Computed values

[PBEsol on HSE06 geometries] alpha-quartz SiO₂, O-site N neighboring Si-site Mg, charge +2, spin 1/2, about C1 symmetry, nucleus: Mg with 4 O at 1.82 to 2.14 Å, part of the defect, 2.88 Å from the atom with the most spin (remark: the sign means little, as η is near 1): e²qQ/h for ²⁵Mg = 16.1 MHz
[DD-PBE0 on HSE06 geometries] rock salt MgO, O-site N, charge +2, spin 1/2, about C2v symmetry, nucleus: Mg with 6 O at 2.04 to 2.29 Å, 3.06 Å from the atom with the most spin, mean of 2 alike (remark: this charge is never the stable one): e²qQ/h for ²⁵Mg = 6.08 MHz, N↑ − N↓ in the atom's Voronoi cell = 0.005 electrons
[r2SCAN on HSE06 geometries] c-In₂O₃, In-site Mg, charge 0, spin 1/2, on the In site with 6 O at a mean 2.19 Å, about C2 symmetry, nucleus: Mg with 6 O at 2.09 to 2.17 Å, part of the defect, 2.09 Å from the atom with the most spin (remark: a lower, rearranged state exists; the sign means little, as η is near 1): e²qQ/h for ²⁵Mg = 4.04 MHz
[HSE] α-Al₂O₃ (R3̄c, no. 167), Al-site Mg, charge +1, spin 1, about C1 symmetry, nucleus: Mg with 6 O at 1.94 to 2.36 Å, part of the defect, 2.36 Å from the atom with the most spin: e²qQ/h for ²⁵Mg = 11.5 MHz, η_EFG = 0.18, N↑ − N↓ in the atom's Voronoi cell = 0.006 electrons, atomic s spin population ρs (PAW sphere) = -0.001 electrons, l = 1 component of the spin population in the atom's PAW sphere = 0.001 electrons, Nd↑ − Nd↓ in the atom's PAW sphere = 0.001 electrons